Relaxed structures from a DFT study of a free-standing (101) film of 2 cation layers cut from tetragonal (P42/nmc) Hf0.5Zr0.5O2; indexed on a 3.6 × 3.6 × 5.2 Å cell, Hf and Zr in alternate planes, with 4 H2O taken up on each face per 45 Å² cell

They can include metastable forms, forms that only their symmetry keeps from distorting, and reference structures, such as a clean host or a free molecule. Many lattices were held, and may come from another functional. Learned potentials proposed many of the starting structures, and made any amorphous part.

A film (16 H, 4 Hf, 24 O and 4 Zr atoms), relaxed in r2SCAN+rVV10:
48
Lattice="7.1594 0 0 3.5797 6.2971 0 0 0 23.7" pbc="T T F"
H 0.384 0.668 7.017
O 6.826 0.017 7.063
H 6.073 0.56 7.428
H 3.489 4.53 7.639
H 2.294 0.98 7.789
H 2.8 3.175 8.096
O 1.796 1.681 8.225
O 3.589 3.758 8.23
H 4.791 2.183 8.253
O 5.195 1.362 8.58
H 3.925 0.11 8.85
H 10.619 6.23 8.774
O 6.797 5.985 9.38
O 3.56 6.241 9.756
O 8.842 3.687 10.077
Zr 1.804 1.335 10.262
O 5.467 3.586 10.259
Zr 5.508 1.467 10.649
Hf 3.564 4.249 10.626
O 3.555 2.1 10.801
Hf 7.162 4.517 10.815
O 7.329 2.128 11.325
O 5.462 5.88 11.521
O 8.683 5.943 11.545
O 3.307 4.15 12.614
O 5.35 2.075 12.939
O 7.115 4.344 12.896
O 1.995 1.718 13.164
Zr 5.558 5.884 13.53
Hf 7.297 2.393 13.551
Zr 9.028 5.606 13.563
O 7.177 0.285 13.703
Hf 3.683 2.523 13.958
O 3.778 0.328 14.117
O 8.989 3.761 14.686
O 4.939 4.189 14.763
O 6.898 2.197 15.588
H 8.797 3.833 15.626
H 4.738 4.591 15.617
O 1.739 0.316 15.906
H 6.19 0.742 15.858
H 6.251 2.814 15.946
O 9.227 6.2 15.913
H 0.976 0.908 16.041
O 3.704 2.06 16.007
H 4.777 0.288 16.117
H 2.519 0.916 16.079
H 3.637 2.738 16.683

A film (16 H, 4 Hf, 24 O and 4 Zr atoms), relaxed in r2SCAN+rVV10:
48
Lattice="7.1594 0 0 3.5797 6.2971 0 0 0 23.2" pbc="T T F"
H 5.271 1.151 6.977
H 2.547 1.178 7.575
H 6.317 2.994 7.624
H 4.109 3.635 7.611
O 5.143 1.815 7.658
H 7.859 3.031 7.666
H 2.676 3.211 7.821
O 7.081 3.607 7.807
O 3.244 4.038 7.796
O 1.957 1.785 8.031
H 3.62 6.237 8.031
H 7.561 5.633 8.101
O 7.062 0.097 8.969
O 7.414 5.995 8.983
O 5.056 3.555 9.614
Zr 5.18 1.367 9.728
O 8.855 3.627 9.981
Zr 1.589 1.475 10.086
Hf 3.405 4.62 10.145
Hf 6.874 4.269 10.167
O 6.903 2.173 10.435
O 3.513 1.792 10.78
O 5.312 5.815 10.802
O 9.198 6.051 11.063
O 3.695 4.26 12.179
O 6.956 4.255 12.159
O 1.521 1.765 12.375
O 5.36 1.834 12.849
Zr 5.304 5.667 12.893
Hf 3.398 2.379 12.952
Zr 8.95 5.92 13.085
O 3.44 0.305 13.392
Hf 7.099 2.573 13.486
O 7.213 0.211 13.678
O 8.742 3.973 13.978
O 5.715 4.209 14.401
H 9.264 3.794 14.786
H 4.987 3.753 14.879
O 3.56 2.714 14.968
O 5.278 0.086 15.418
O 7.207 2.09 15.481
H 5.92 0.806 15.622
H 3.281 2.008 15.572
H 4.41 0.351 15.753
H 5.792 5.881 15.821
H 1.456 0.922 16.031
H 7.107 2.828 16.091
O 2.3 0.461 16.223

A film (16 H, 4 Hf, 24 O and 4 Zr atoms), relaxed in r2SCAN+rVV10:
48
Lattice="7.1594 0 0 3.5797 6.2971 0 0 0 24.5" pbc="T T F"
H 6.505 0.267 7.021
O 6.833 0.285 7.922
H 6.083 0.672 8.497
H 3.666 5.153 8.643
H 0.918 1.5 8.773
H 4.508 1.966 9.14
O 4.058 4.374 9.129
H 5.016 4.515 9.104
O 5.058 1.243 9.469
O 1.443 1.936 9.462
H 3.715 0.075 9.724
H 8.793 3.491 9.933
O 6.581 5.936 10.239
O 8.894 4.229 10.599
O 7.035 0.117 11.023
O 5.53 3.576 11.024
Zr 1.783 1.154 11.292
Hf 3.699 4.39 11.427
Zr 5.549 1.516 11.502
O 3.48 2.227 11.497
Hf 7.164 4.544 11.74
O 7.454 2.442 12.161
O 5.412 5.655 12.456
O 8.391 6.1 12.494
O 3.117 4.148 13.383
O 5.371 2.204 13.73
O 2.044 1.647 13.879
O 7.101 4.389 13.882
Hf 7.353 2.4 14.348
Zr 9.027 5.59 14.39
O 7.175 0.31 14.457
Zr 5.61 5.891 14.475
Hf 3.682 2.536 14.75
O 3.817 0.385 15.043
O 8.984 3.672 15.504
O 4.797 4.258 15.624
O 6.821 2.232 16.372
H 8.759 3.677 16.439
H 4.429 4.644 16.429
H 6.19 0.753 16.647
O 1.729 0.445 16.703
H 6.125 2.812 16.702
O 9.326 6.152 16.733
O 3.701 2.116 16.835
H 0.949 1.009 16.866
H 2.516 1.05 16.892
H 4.847 0.137 16.966
H 3.619 2.823 17.479
